WTe2, sheet, in-plane εxx = εyy = +0.5%; PBEsol; calculated smallest direct gap 1.166 eV
GeS2, sheet; PBE; mean in-plane Young's modulus of the sheet 18.23 N/m
rhombohedral C [#166], [11-20] axis strained uniaxially by -0.5%; GFN1-xTB (tight binding) (remark: without LO-TO splitting); top optical phonon 1530 cm-1; vs measured: unstrained C (diamond, Fd-3m): highest zone-centre phonon = 1332 cm⁻¹ (single crystal, T2g, Raman)
monoclinic ordered GeS0.25Se0.75 [#8]; PBE (remark: doubtful: it includes the strain energy of another functional's geometry); energy of formation -0.24 eV/atom
orthorhombic Ba2SrHf3O9 [#65]; PBEsol (remark: doubtful); hole mass (harmonic mean over directions) 1.199 m_e
CdGe2ZnSe4 [P4mm], at 3 GPa; rev-vdW-DF2; volume 22.1 Å³/atom
hexagonal ZnS; PBE; lowest optical phonon at the zone centre (negative if imaginary) 66.98 cm⁻¹
orthorhombic K3TaNb2O9 [#38], (100) in-plane biaxial strain of +4.5%; r2SCAN; volume 13.8 Å³/atom
Mo2AsP [P-6m2]; PBEsol; bulk modulus 219 GPa
1T-SnSe2 [#164], (0001) in-plane biaxial strain of +2.4%; PBE+D3(BJ) (remark: doubtful: the gap is so narrow that the bands may be crossed or inverted); calculated smallest direct gap 0.255 eV; vs measured: unstrained SnSe2 (CdI2 type, P-3m1): smallest direct gap = 1.62 eV (single crystal, 300 K, forbidden direct transitions, optical absorption edge)
hexagonal La2MoN2O2 [#187], P = 6 GPa; LAK; density of states within about 0.2 eV of the Fermi level 0.123 states/eV per atom; largest spin moment on one atom 1.213 μB
α-NaAlO2, [1-100] axis strained uniaxially by -0.5%; revPBE; mean electron mass 0.39 m_e
C40 TaSi2 [P6422]; PBEsol; energy of formation -0.58 eV/atom; vs measured: formation enthalpy = -28 kcal/mol, or -0.405 eV/atom (C40)
orthorhombic MoCrO4 [#35], [100] axis strained uniaxially by +2%; MACE-MPA-0 (machine-learned potential) (remark: doubtful: it relaxed to a cell whose proportions differ from the given one's by over 8%); energy relative to the unstrained cell 5.463 meV/atom; uniaxial stress, positive in tension 7.795 GPa
cubic CoFe [#221]; PBE; density of states within about 0.2 eV of the Fermi level 0.813 states/eV per atom; spin polarisation near the Fermi level -68.33 %; largest spin moment on one atom 2.638 μB; vs measured: ordered moment = 2.9 μB (for Fe)
orthorhombic ordered TiSi0.75Ge0.25 [#65], shear strain of +3.6% between the [010] and [001] directions; r2SCAN; density of states within about 0.2 eV of the Fermi level 0.489 states/eV per atom